adsorbate-free TiN(100), ordered monolayer of the thiol C18H38S (R-SH → RS* + ½ H2, R = octadecyl), 3.2 molecules per square nanometre, with 2 in the computational cell by optB88-vdW on rev-vdW-DF2 geometries (remark: not checked against measurements; noisy by about 0.05 eV) -> work function of the bare surface 3.20 eV
bare Co(0001) surface, ordered monolayer of the phosphonic acid C11H25O4P (R-PO(OH)2 → RPO3H* + ½ H2, R = 11-hydroxyundecyl), 3.17 molecules per square nanometre, with 1 in the computational cell by optB88-vdW on rev-vdW-DF2 geometries (remark: not checked against measurements; noisy by about 0.05 eV) -> work function of the bare surface 5.24 eV
bare Ir(111) surface, ordered monolayer of the carboxylic acid C19H38O2 (R-COOH → RCOO* + ½ H2, R = octadecyl), 3.93 molecules per square nanometre, with 1 in the computational cell by optB88-vdW on rev-vdW-DF2 geometries (remark: not checked against measurements; noisy by about 0.05 eV) -> work function of the bare surface 5.77 eV
bare Cu(111) surface, ordered monolayer of the thiol C12H23F3S (R-SH → RS* + ½ H2, R = 12,12,12-trifluorododecyl), 3.64 molecules per square nanometre, with 1 in the computational cell by rev-vdW-DF2 (remark: not checked against measurements) -> work function of the bare surface 5.07 eV
bare Au(111) surface, ordered monolayer of the carboxylic acid C13H26O2 (R-COOH → RCOO* + ½ H2, R = dodecyl), 5.49 molecules per square nanometre, with 2 in the computational cell by optB88-vdW on rev-vdW-DF2 geometries (remark: not checked against measurements; noisy by about 0.05 eV; without the herringbone reconstruction) -> work function of the bare surface 5.49 eV
bare Ag(111), ordered monolayer of the thiol C4H10S (R-SH → RS* + ½ H2, R = butyl), 4.63 molecules per nm², 1 per cell by rev-vdW-DF2 (remark: not checked against measurements) -> work function of the bare surface 4.77 eV
bare Ru(0001) surface, ordered monolayer of the phosphonic acid C12H11O3P (R-PO(OH)2 → RPO3H* + ½ H2, R = biphenyl-4-yl), 3.97 molecules per square nanometre, with 2 in the computational cell by optB88-vdW on rev-vdW-DF2 geometries (remark: not checked against measurements; noisy by about 0.05 eV) -> work function of the bare surface 5.33 eV
bare Mo(110), ordered monolayer of the carboxylic acid C19H38O2 (R-COOH → RCOO* + ½ H2, R = octadecyl), 4.09 molecules per nm², 2 per cell by BEEF-vdW on rev-vdW-DF2 geometries (remark: not checked against measurements) -> work function of the bare surface 4.80 eV
bare W(110), ordered monolayer of the carboxylic acid C12H24O2 (R-COOH → RCOO* + ½ H2, R = undecyl), 3.54 molecules per nm², 1 per cell by BEEF-vdW on rev-vdW-DF2 geometries (remark: not checked against measurements) -> work function of the bare surface 5.06 eV
bare Ta(110), ordered monolayer of the thiol C6H6S (R-SH → RS* + ½ H2, R = phenyl), 3.72 molecules per nm², 2 per cell by optB88-vdW on rev-vdW-DF2 geometries (remark: not checked against measurements; noisy by about 0.05 eV) -> work function of the bare surface 4.99 eV